crystal, space group, system, method, remark, result
"ZnO(0001) (wurtzite, hydroxylated, 5.6 bridging OH/nm²)", -, "Sn atom (in Br3Sn; bonded to 3 Br, and to 2 O of the surface) of the adsorbed product of the step O-H* + SnBr4 → O-SnBr3* + HBr, adsorbed at an areal density of 0.92/nm²", r2SCAN on r2SCAN+rVV10 geometries, the slab has an unscreened polarization field; the product may have lower forms, ground-state QTAIM charge of Sn 2.05 e
α-SnO, -, "defect pair of a vacant oxygen site and a substitutional fluorine impurity at the oxygen site, in the q = +1 charge state", r2SCAN meta-GGA, -, "Sn Bader charge averaged over 2 atoms located 1.8 Å from the center of the defect 0.92 e; O Bader charge averaged over 2 atoms located 2.9 Å from the center of the defect -1.31 e; O Bader charge averaged over 2 atoms located 3.1 Å from the center of the defect -1.31 e; mean Bader charge on the 2 Sn atoms in the lower-valued of 2 groups at 3.3 Å from the defect centre 1.07 e; q_Bader(Sn) at 3.3 Å from the defect centre (mean of 2 atoms, higher-valued of 2 distinct sets there) 1.33 e; q_Bader(O) for one atom 4.0 Å from the defect center -1.31 e"
TiSi, Pnma, substitutional tin impurity at the silicon site, r2SCAN meta-GGA, -, Sn Bader charge -0.95 e; magnetic moment on the Sn atom 0 μ_B; relaxation volume ΔV_rel 10.9 Å3; nearest Sn–Si separation 2.56 Å; nearest Sn–Ti separation 2.63 Å
tin interstitial in amorphous TiB2, -, "initial guess: largest voids, structure relaxed, mean across sites", r2SCAN meta-GGA, a learned potential made the glass, "QB(Sn), relaxed site 0.24 e; volume enclosed by the zero-flux surfaces around Sn at its equilibrium site 18.7 Å3; Sn magmom, relaxed site 0 μ_B; relaxed NN distance around Sn 2.36 Å"